Calculated properties

Formula  Space group  Case  Theory  Result
Mg₃PBr₃  Pm, no. 6  same cell size and shape as Mg₃PCl₃  r²SCAN  lowest q = 0 optical phonon frequency ν_opt (minus sign if imaginary) 41.20 cm^-1; average high-frequency dielectric constant 3.654; static refractive index n(0) averaged over directions 1.912
Sr3InO  Pm-3m  -2% biaxial strain in the (001) plane  HSE  lowest q = 0 optical phonon frequency ν_opt (minus sign if imaginary) 78.97 cm^-1
Ba₂MgAl₂As₄  C2/m, no. 12  -  r²SCAN  lowest q = 0 optical phonon frequency ν_opt (minus sign if imaginary) 49.39 cm^-1; average lattice thermal conductivity at room temperature 1.917 W m-1 K-1; average lattice thermal conductivity of the isotopically pure crystal at room temperature 1.921 W m-1 K-1
Mn₃Co₄Zn  R3̄m, no. 166  -  GGA-PBEsol  lowest q = 0 optical phonon frequency ν_opt (minus sign if imaginary) 146.2 cm^-1
RePt3  I4/mmm  -  MACE-MPA-0 (machine-learned potential)  lowest q = 0 optical phonon frequency ν_opt (minus sign if imaginary) 96.33 cm^-1
InMnGaF₆  P312, no. 149  +1.5% (0001) biaxial strain  r²SCAN  lowest q = 0 optical phonon frequency ν_opt (minus sign if imaginary) 52.63 cm^-1
CsNa₂InCl₆  R3, no. 146  -  HSE  lowest q = 0 optical phonon frequency ν_opt (minus sign if imaginary) 29.10 cm^-1
YNbO₄  I4₁/amd, no. 141  applied [100]–[001] shear of +3%  GGA-PBEsol  lowest q = 0 optical phonon frequency ν_opt (minus sign if imaginary) 82.14 cm^-1; average high-frequency dielectric constant 4.085; static refractive index n(0) averaged over directions 2.021